Calculated properties

r2SCAN+rVV10 run on Sn(SO4)(SeO4) in P-3 finished: average electron effective mass = 0.71 mₑ
HSE run on RbCu9HgMnSb4S13 in No. 5 (remark: the magnetic order is undecided) finished: net spin moment = 0.2 Bohr magnetons per atom
r²SCAN run on GaSbO4(100) surface in No. 109 finished: γ_surf = 1.2 J/m^2
r²SCAN run on Ca3Mg3TlIn2Si3SbAs2 in No. 157 finished: E_form = -0.6 eV atom⁻¹
r²SCAN run on Zr3Ta2Si3C in No. 193 finished: calculated energy band gap = 0.0 eV
HSE run on Al2BiSb in No. 122 finished: calculated smallest valence-to-conduction band separation at the same k-point = 1.27 eV, calculated fundamental gap including spin–orbit effects = 0.85 eV
r²SCAN run on Ba3Sr4Ge13(10-10) surface in No. 143 finished: γ_surf = 0.5 J/m^2
r2SCAN+rVV10 run on GdFeSc30Te16Se32 in No. 42 (remark: the magnetic order is undecided) finished: net spin moment = 0.1 Bohr magnetons per atom
r2SCAN+rVV10 run on Ga3AlO6 in No. 33 finished: incompressibility = 211 GPa
r²SCAN run on Na3BO3(001) surface in No. 14 finished: γ_surf = 0.7 J/m^2
r²SCAN run on Ti2C in No. 166 finished: net spin moment = 0.0 Bohr magnetons per atom
r²SCAN run on NaAlSiO4 in I-4, interstitial He (remark: in a cell of 14 atoms, with one Na atom pushed out of its site) finished: binding energy (BE) of one additional He atom = -0.21 eV, relaxation volume of one He interstitial = 5.0 Å3